First-principles data

AlEt3 adsorbed on α-cristobalite SiO2(101) with 2.4 OSiMe3 and 2.4 OH per nm², adsorbed as the whole molecule, 0.61 per square nanometre / HSE06-D3//r2SCAN+rVV10 (remark: not checked against measurements; distant slab atoms move, so it may depend on the cell's size; one of several forms of this termination; counts from the monomer, though the vapour can be largely dimers) / binding energy to the surface (negative if bound): -1.05 eV